Simulation summary

Q: What does r²SCAN give for a (100)-oriented surface of Pd3 Pt2 Zn2 in #12 (slab thickness = 13.1 Å)?
A: The surface energy is 1.80 J/m2.

Q: What does GGA-PBEsol give for a (100)-oriented surface of Ga3 Nb4 V1 in #140 (slab thickness = 10.1 Å)?
A: The surface energy is 2.73 J/m2.